DFT results

| Crystal | Space group | System | Theory | Remark | Result |
|---|---|---|---|---|---|
| silyl-transfer reaction HfI4 + SiH4 → Hf(SiH3)I3 + HI in the gas phase | - | - | transition-state theory with Eckart tunneling on PW6B95-D3(BJ)//ωB97X-D3(BJ) | not checked against measurements | log10 of the high-pressure-limit rate constant (cm³ molecule⁻¹ s⁻¹) at 100 °C -38.8; log10 of the high-pressure-limit rate constant (cm³ molecule⁻¹ s⁻¹) at 200 °C -33.1; log10 of the high-pressure-limit rate constant (cm³ molecule⁻¹ s⁻¹) at 300 °C -29.3; log10 of the high-pressure-limit rate constant (cm³ molecule⁻¹ s⁻¹) at 400 °C -26.7 |
| ZrO2 in the amorphous state | - | reaction Zr-O + H2O → Zr-OH + H-O of one molecule with one Zr-O bond, at one 1.96 Å bond picked for a low product, with the attacked Zr bonded to 6 O, and the leaving O to 2 Zr at an angle of 146° to the bond, with the molecule beside it, before it reacts | r2SCAN+rVV10 | a learned potential made the glass; other bonds change too | partial charge of the attacked zirconium from Bader analysis 2.65 e; net atomic charge of the leaving O from Bader analysis -1.32 e; atoms-in-molecules (AIM) net charge of the molecule's oxygen -1.34 e; Bader charge on the transferred H atom 0.66 e |
| SiH3CH2CHCH2* → CH2CHCH2* + SiH3* on Si-terminated RhSi(011) (MnP-type, b < a < c) | - | - | harmonic transition-state theory on RPBE//rev-vdW-DF2 | it probably has a faster way to split | log10 k_f(200 °C) in s⁻¹ -5.3; log10 k_f(300 °C) in s⁻¹ -2.0; log10 k_f(400 °C) in s⁻¹ 0.4; log₁₀(k_−1/s⁻¹), reverse step, per site with θ = 1 for each reacting adsorbate, T = 300 °C -9.3; log10 of the reaction probability per incident gas molecule at 300 °C -20.0 |
| gas-phase reaction in which HCl adds oxidatively to the acetylacetonato complex Ir(acac)(CO) to produce IrH(acac)Cl(CO) | - | acac: acetylacetonate | ωB97M-V//ωB97X-D3(BJ) | this method missed its lab check on transition metals' reaction enthalpies | enthalpy change of the reaction at 298 K -202.8 kJ mol⁻¹; free enthalpy of reaction Δ_rG at 100 °C and 1 bar -149.5 kJ mol⁻¹; free enthalpy of reaction Δ_rG at 200 °C and 1 bar -134.9 kJ mol⁻¹; free enthalpy of reaction Δ_rG at 300 °C and 1 bar -120.4 kJ mol⁻¹; free enthalpy of reaction Δ_rG at 400 °C and 1 bar -106.0 kJ mol⁻¹ |
| pristine Mo(110) | - | C atom (bonded to 2 H and C, and to 2 Mo of the surface) of intact adsorbed C2H4, coverage 0.89 × 10¹⁴ cm⁻² | PBEsol ΔSCF on r2SCAN+rVV10 geometries | not checked against measurements; at best metastable, as a reacted form is lower | C 1s XPS chemical shift vs. C bonded to 2 H and C in C2H4 vapor with the adsorbate-free substrate's work function added -2.10 eV |
| LaPt4Ge12 | No. 204 | r2SCAN-relaxed structure | r2SCAN + SOC + Boltzmann transport with a constant relaxation time | the same calculation in r2SCAN missed its lab check on Hall coefficients for a constant mean free path | 295 K ordinary Hall coeff. (low field, − for electrons, + for holes) -1.04 ×10⁻¹⁰ m³/C |
| GaAs | No. 216 | Ga vacancy at the As-core 90° Shockley partial, Burgers vector 1/6⟨112⟩, line along ⟨110⟩, glide plane (111), core structure: glide set, with the double-period reconstruction, one defect per 16.0 Å of line | r2SCAN | this method missed its lab check in Si; includes the potential of a charged line, which depends on the cell | dislocation binding energy with the Fermi level at the middle of the band gap, positive if attractive, defect charge -2 in the bulk and -3 at the dislocation core 1.85 eV; defect–dislocation binding energy for q = -1, positive for attraction 1.82 eV; defect–dislocation binding energy for q = -2, positive for attraction 1.44 eV; defect–dislocation binding energy for q = -3, positive for attraction 1.90 eV |
| a-HfO2 with a surface OH coverage of 6.7 per nm² | - | reaction O-H* + Hf(MeCp)2Me2 → O-Hf(MeCp)Me2* + MeCpH (Hf(MeCp)2Me2 = dimethylbis(methylcyclopentadienyl)hafnium) at a full inhibitor layer of bis(dimethylamino)dimethylsilane (bound by SiMe2(NMe2)2 + H* → SiC4H12N* + C2H7N; 1.7 per nm²), 1.19 nm² supercell | r2SCAN+rVV10 | a surface atom is drawn up, over an unknown barrier; an unconfirmed saddle; one patch of a glass that a learned potential made | reacting H–C bond distance at the saddle point 1.33 Å; reacting Hf–O bond distance at the saddle point 2.09 Å; reacting O–H bond distance at the saddle point 1.33 Å; reacting Hf-C distance at the transition state, shortest of 5 2.87 Å; transition-state Hf···C separation, maximum of 5 reacting pairs 3.75 Å |